Calculated properties

| Compound | Symmetry | System | Method | Remark | Result |
|---|---|---|---|---|---|
| Zr2Ni2Sn | P4_2/mnm | r2SCAN-optimized geometry | PBEsol + Boltzmann transport with a constant mean free path | the same calculation in r2SCAN missed its lab check; the mean Hall coefficient's sign depends on the scattering that is assumed | initial slope dρ_H/dB of the ordinary Hall resistivity for B ∥ a at 295 K (negative if electron-like) -3.71 ×10⁻¹⁰ m³/C; normal Hall coefficient at 295 K in a weak magnetic field parallel to c (negative for n-type conduction) 9.20 ×10⁻¹⁰ m³/C; orientationally averaged weak-field ordinary Hall coefficient at 295 K 0.594 ×10⁻¹⁰ m³/C |
| gas-phase reaction AsHMe2 → AsMe2 + H | - | - | CCSD(T)//PBE0-D3(BJ) | - | ΔH_diss(298 K) of the bond 303.7 kJ mol⁻¹ |
| reaction Rh(EtCp)* → Rh(cyclo[C(CHCH3)CHCHCHCH])* + H* on Rh(111) precovered with 3.0 I per nm² | - | A = 1.01 nm² | optB88-vdW//rev-vdW-DF2 | this method puts whole depositions too far uphill | ΔE of reaction with adsorbates at infinite separation -0.03 eV |
| low-density non-crystalline InGaZnO4 (mass density 5.24 g/cm³) | - | In atom (with a share of the trapped electrons; neighbours O at 2.17, 2.23, 2.25 and 2.35 Å; nearest metal Ga at 2.70 Å; 1.94 Å from the defect) at an O vacancy (charge 0; the missing O was bonded to 1 In, 1 Ga and 1 Zn; nearest metals Ga at 1.5 Å, In at 1.9 Å, Zn at 3.0 Å, Zn at 3.4 Å and Zn at 3.7 Å) | HSE06 ΔSCF on r2SCAN geometries | not checked against measurements; a learned potential made the glass | In 3d core-level binding energy shift relative to the In average in the defect-free film 0.14 eV |
| 4H-SiC | P63mc | interstitial C next to interstitial O, 4H polytype, charge +1, spin 1/2, about Cs symmetry, nucleus: Si with 4 C at 1.85 to 1.89 Å, 2.46 Å from the atom with the most spin, mean of 2 alike | r2SCAN on HSE06 geometries | - | Voronoi spin population of the atom 0.030 electrons |
| [Fe(C2H4NO2)(H2O)4]+ (solvent: water) | - | octahedral, quintet, ligand bound by 1 amine N and 1 carboxyl O; ligand, in any protonation state: glycinate | B3LYP-D4/C-PCM with 12 explicit outer waters | - | Fe–O(ligand carboxyl) bond distance (mean) 2.096 angstrom; dav(Fe–N_amine) 2.200 angstrom; average iron–water bond length 2.190 angstrom; number of H-bonds donated by the solute to the outer waters 8; no. of H-bonds accepted from outer H₂O 5 |
| prereaction complex for the insertion MoCl4(g) + SiCl2(g) → Mo(SiCl3)Cl3(g) | - | triplet state | PW6B95-D3(BJ)//ωB97X-D3(BJ) | not checked against measurements | ΔH(298 K) relative to separated reactants -40.2 kJ mol⁻¹ |
| SiCl4 on AlN(10-10) with full OH coverage of the top Al atoms and full H coverage of the top N atoms (one per atom) | - | coverage 1.08 per nm², reacted: split into SiCl3 (on O) and Cl (unbound), 1 Si-Cl bond opened | RPBE-D3//r2SCAN+rVV10 | not checked against measurements; the surface is metastable, as it has a lower form; other products may be lower | reactive adsorption energy relative to the gas-phase molecule (negative = exothermic) -1.18 eV |